optB88-vdW run on In2AlCu3Y3 (space group Amm2) (remark: doubtful: it includes the strain energy of another functional's geometry) finished: formation energy per atom = -0.46 eV/atom
DFT (r2SCAN) run on Ni6SbTe2 (space group I4mm) finished: formation energy per atom = -0.13 eV/atom
hybrid DFT (HSE06) run on K2RbOCl (space group P4/mbm) finished: formation energy per atom = -1.40 eV/atom
hybrid DFT (HSE06) run on MgIn2Ru3Co6C3 (space group C2/m) (remark: doubtful: it includes the strain energy of another functional's geometry) finished: formation energy per atom = 0.01 eV/atom
MS-PBEl run on Ba3As (space group R-3m) (remark: doubtful: it includes the strain energy of another functional's geometry) finished: formation energy per atom = -0.69 eV/atom
DFT-PBEsol run on FeMo2Ta3 (space group P4/mmm) finished: formation energy per atom = -0.17 eV/atom
rev-vdW-DF2 run on FeAs4 (space group C2/m) (remark: doubtful: it includes the strain energy of another functional's geometry) finished: formation energy per atom = -0.11 eV/atom
OFR2 run on In2Ag3Au4 (space group C2/m) finished: formation energy per atom = -0.13 eV/atom
DFT (r2SCAN) run on Nb4TaHfN6 (space group P-6m2) finished: formation energy per atom = -1.38 eV/atom
DFT-PBEsol run on V4InGaC2 (space group P-6m2) finished: formation energy per atom = -0.51 eV/atom
TM run on LiSeAsS (space group Cm) (remark: doubtful: it includes the strain energy of another functional's geometry) finished: formation energy per atom = -0.65 eV/atom
BEEF-vdW run on Ni4TiZr2Si4 (space group Imm2) (remark: doubtful: it includes the strain energy of another functional's geometry) finished: formation energy per atom = -0.83 eV/atom
TM run on Fe2W3MnB4 (space group Amm2) (remark: doubtful: it includes the strain energy of another functional's geometry) finished: formation energy per atom = -0.45 eV/atom
PET-MAD-S 1.6 (machine-learned potential) run on ordered LuSe0.25S0.75 (space group Pm-3m) finished: formation energy per atom = -2.06 eV/atom
optB88-vdW run on GaBa4O (space group Pmn21) (remark: doubtful: it includes the strain energy of another functional's geometry) finished: formation energy per atom = -1.10 eV/atom
MACE-MPA-0 (machine-learned potential) run on Pt4Cu5Al (space group P-1) finished: formation energy per atom = -0.35 eV/atom
hybrid DFT (HSE06) run on Hf2In2O7 (space group C2/m) (remark: doubtful: it includes the strain energy of another functional's geometry) finished: formation energy per atom = -2.65 eV/atom
DFT (r2SCAN) run on V2ZrCaO8 (space group I-4m2) finished: formation energy per atom = -3.07 eV/atom
DFT (r2SCAN) run on ZrNbAlC (space group P-3m1) finished: formation energy per atom = -0.68 eV/atom
BEEF-vdW run on Sr2CaPt7Al2 (space group R-3m) finished: formation energy per atom = -0.95 eV/atom
DFT-PBEsol run on InCu4Au4 (space group I4/m) finished: formation energy per atom = -0.03 eV/atom
DFT (r2SCAN) run on Y2SrF8 (space group C2/m) finished: formation energy per atom = -4.44 eV/atom
r2SCAN+D3(BJ) run on diindium pentatelluride (space group C2/m) finished: formation energy per atom = -0.31 eV/atom; vs observed: In2Te5 (phase not stated): formation enthalpy = -175.3 kJ/mol (298.15 K)
DFT (LDA) run on Mg2AgGaSe4 (space group I-42m) finished: formation energy per atom = -0.78 eV/atom